DFT results

At the r2SCAN+rVV10 level, a single Co adatom on Ni-substituted Mo(110) (Ni in 1/4 of the top layer) (remark: the added element's arrangement is assumed) shows an energy change on exchange with a top-layer atom of -0.095 eV. At the r2SCAN+rVV10 level, an isolated W adatom on W(110) with 0.25 ML of Pt substituted into the surface layer (remark: the added element's arrangement is assumed) shows an energy change on exchange with a top-layer atom of -1.710 eV.